Calculated properties

Calculations on MgY3Si2 [P4/mmm] with HSE yield a D(E) averaged from about 0.4 eV below to about 0.4 eV above E_F of 0.638 states/eV per atom and a highest phonon frequency at q = 0 for the cell used in the calculation of 237.4 cm⁻¹.
With HISS, we obtain for CoNb5 [P2/m] a D(E) averaged from about 0.4 eV below to about 0.4 eV above E_F of 0.685 states/eV per atom.
With GGA-PBEsol, we obtain for NbTa3Ti2W6 [Immm] a D(E) averaged from about 0.4 eV below to about 0.4 eV above E_F of 0.942 states/eV per atom, a VRH shear modulus G of 70.55 GPa, a Young's modulus E in the Hill approximation of 192.8 GPa, a Voigt-Reuss-Hill Poisson ratio ν_VRH of 0.367, a speed of sound (longitudinal, polycrystalline) of 4.623 km s⁻¹ and a transverse acoustic velocity v_T in polycrystalline form of 2.122 km s⁻¹.
Calculations on MnRuTaTi [Cmm2] with AM05 yield a D(E) averaged from about 0.4 eV below to about 0.4 eV above E_F of 0.337 states/eV per atom.
With HSE, we obtain for BiSbSe6Sn3 [P312] a D(E) averaged from about 0.4 eV below to about 0.4 eV above E_F of 0.083 states/eV per atom and a highest phonon frequency at q = 0 for the cell used in the calculation of 166.3 cm⁻¹.
With HSE, we obtain for AISe [Pmn21] a D(E) averaged from about 0.4 eV below to about 0.4 eV above E_F of 0.038 states/eV per atom.
With AM05, we obtain for AgCoLaSi2 [F222] a D(E) averaged from about 0.4 eV below to about 0.4 eV above E_F of 0.732 states/eV per atom, a spin polarization near the Fermi level of -38.16 % and a largest atomic spin magnetic moment of 1.025 μ_B.
Calculations on Ta2NbV3AsP5 [Cm] with vdW-DF3-opt2 yield a D(E) averaged from about 0.4 eV below to about 0.4 eV above E_F of 0.363 states/eV per atom.
Calculations on Mo2NbSi8W [P4/mmm] with r2SCAN+SOC yield a D(E) averaged from about 0.4 eV below to about 0.4 eV above E_F of 0.185 states/eV per atom.
Calculations on L10 MnPd [P4/mmm] (+1% biaxial strain in (001), no Poisson relaxation) with LAK yield a D(E) averaged from about 0.4 eV below to about 0.4 eV above E_F of 0.306 states/eV per atom and a largest atomic spin magnetic moment of 4.162 μ_B. Measurements on unstrained MnPd (CuAuI type, P4/mmm) find an ordered moment of 4.4 μB (for Mn, 298 K, neutron diffraction).
Calculations on Au6CaLi2Mg3 [Cmmm] with optB88-vdW yield a D(E) averaged from about 0.4 eV below to about 0.4 eV above E_F of 0.320 states/eV per atom.
With HSE, we obtain for Ga3Rh3Ti3VW2 [Imm2] (remark: not the ground state) a D(E) averaged from about 0.4 eV below to about 0.4 eV above E_F of 0.334 states/eV per atom, a spin polarization near the Fermi level of -73.88 %, a largest atomic spin magnetic moment of 2.727 μ_B and a mixing enthalpy with respect to F-43m TiVRhGa and F-43m TiWRhGa of -43.09 meV atom⁻¹.